| Crystal | Symmetry | Case | Theory | Remark | Result |
|---|---|---|---|---|---|
| trigonal ZrS2 | P-3m1 | (10-10) cleavage, 1T, non-planar (stepped) cut, cell 3.68 Å by 11.71 Å | optB88-vdW on rescaled r2SCAN+rVV10 geometries | not checked against measurements | relaxed work of separation (both faces together, for the lowest structure found in r2SCAN+rVV10) 1.332 J/m² |
| hexagonal Ru | P6_3/mmc | decohesion at a (0001) layer of rhodium atoms substituting for ruthenium, Rh areal density 3.95 nm⁻², i.e. 1 per 4 in-plane primitive cells, uncharged cell, interlayer spacing 2.13 Å at the cut | r2SCAN meta-GGA | not checked against measurements | ideal work of separation to form two relaxed surfaces 5.52 J/m2 |
| cubic BaF2 | Fm-3m | (100) cleavage, fluorite-type structure, stepped cut in a 4.38 × 8.76 Å cell | PBEsol on rescaled r2SCAN geometries | not checked against measurements | work of cleavage into two relaxed surfaces with the energetically most favourable structure found at the r2SCAN level 1.216 J/m2 |
| cubic Pt | Fm-3m | (311) cleavage, for a stepped cleave in a cell measuring 2.79 by 9.24 Å | r2SCAN+rVV10 on r2SCAN geometries | not checked against measurements | work of cleavage into two relaxed surfaces with the energetically most favourable structure found at the r2SCAN level 4.74 J/m2 |
| hexagonal TaN | P-6m2 | (01-12) cleavage, WC structure, interlayer spacing of 0.42 Å at the cleavage plane before separation, one face N-terminated and the other Ta-terminated | RPBE on rescaled r2SCAN geometries | not checked against measurements | Griffith work of fracture after relaxation in a 1×1 in-plane cell (both fracture surfaces together) 5.42 J/m2; rigid W_sep (both faces together, unrelaxed) 7.37 J/m2; maximum traction under rigid separation (estimated at the r2SCAN peak-traction opening) 62.5 GPa |
| orthorhombic HfO2 | Pca2_1 | (100) cleavage, polar orthorhombic structure, axes b < c < a, cut between atomic planes 0.17 Å apart, with O outermost on both sides, reconstructed in a cell of 7.13 × 7.13 Å | PBEsol on rescaled r2SCAN geometries | not checked against measurements; may depend on the slab's thickness; not fully relaxed | work of cleavage into two relaxed surfaces with the energetically most favourable structure found at the r2SCAN level 3.24 J/m2 |
| cubic Ir | Fm-3m | decohesion at a (111) layer of phosphorus atoms substituting for iridium, P areal density 3.91 nm⁻², i.e. 1 per 4 in-plane primitive cells, uncharged cell, interlayer spacing 2.22 Å at the cut | r2SCAN meta-GGA | not checked against measurements | ideal work of separation to form two relaxed surfaces 4.15 J/m2 |
| hexagonal Zr | P6_3/mmc | (0001) cleavage, cleaved between atomic layers spaced 2.58 Å apart | RPBE on rescaled r2SCAN geometries | not checked against measurements; may be of another magnetic state | Griffith work of fracture after relaxation in a 1×1 in-plane cell (both fracture surfaces together) 3.02 J/m2; rigid W_sep (both faces together, unrelaxed) 3.17 J/m2; maximum traction under rigid separation (estimated at the r2SCAN peak-traction opening) 16.0 GPa |
| cubic AlP | F-43m | (100) cleavage, interlayer spacing 1.37 Å at the cut, Al termination on one face and P on the other | HSE06 on r2SCAN geometries | not checked against measurements; may depend on the slab's thickness | Griffith work of fracture after relaxation in a 1×1 in-plane cell (both fracture surfaces together) 5.33 J/m2 |
| orthorhombic IrSi | Pnma | (100) cleavage, MnP structure, setting with c > a > b, interlayer spacing 0.76 Å at the cut, Si termination on both surfaces | r2SCAN+rVV10 on r2SCAN geometries | not checked against measurements | Griffith work of fracture after relaxation in a 1×1 in-plane cell (both fracture surfaces together) 6.15 J/m2; rigid W_sep (both faces together, unrelaxed) 6.36 J/m2; maximum traction under rigid separation (estimated at the r2SCAN peak-traction opening) 45.7 GPa |
| TiSi2 | Cmcm | cleavage on the (100) plane, C49 structure, axes a < c < b, a cut that shares one atomic plane's atoms between the two sides, with 1 Ti and 1 Si per cell outermost on one side and 1 Ti and 3 Si per cell on the other | r2SCAN+rVV10 on r2SCAN geometries | not checked against measurements; r2SCAN probably overstates the clean faces' magnetism | Griffith work of fracture after relaxation in a 1×1 in-plane cell (both fracture surfaces together) 4.59 J/m2 |
| Rh | Fm-3m | cleavage through a sheet of Mo on Rh sites in the (111) plane, 4.0 Mo per nm² or 1 per 4 primitive cells of the plane, neutral cell, cut between atomic planes 2.19 Å apart | PBEsol on rescaled r2SCAN geometries | not checked against measurements; may be of another magnetic state | ideal work of separation to form two relaxed surfaces 5.17 J/m2 |
| cubic BAs | F-43m | (111) cleavage, interlayer spacing 2.07 Å at the cut, B termination on one face and As on the other | HSE06 on r2SCAN geometries | not checked against measurements; may depend on the slab's thickness | Griffith work of fracture after relaxation in a 1×1 in-plane cell (both fracture surfaces together) 4.39 J/m2 |
| cubic InP | F-43m | (100) cleavage, interlayer spacing 1.48 Å at the cut, P termination on one face and In on the other | r2SCAN meta-GGA | not checked against measurements; the clean faces are a reconstruction, which may need heat to form; may depend on the slab's thickness | Griffith work of fracture after relaxation in a 1×1 in-plane cell (both fracture surfaces together) 3.03 J/m2 |
| cubic Cu | Fm-3m | decohesion at a (100) layer of calcium atoms substituting for copper, Ca areal density 3.92 nm⁻², i.e. 1 per 4 in-plane primitive cells, uncharged cell, interlayer spacing 1.79 Å at the cut | r2SCAN meta-GGA | not checked against measurements | ideal work of separation to form two relaxed surfaces 1.796 J/m2 |